Computed values

crystal	case	theory	remark	energy change from the isolated neutral site and gaseous HF to the final state [eV]
regular near-interface Ge–Ge bond in GeO₂/Ge(001) model 2	0.0 Å into the Ge from interface 1, total charge 0, reaction: Ge-Ge + HF → Ge-F + H-Ge	RPBE	one path at one site in one model; may include a change elsewhere in the stack; the products have a lower arrangement; not checked against measurements	1.04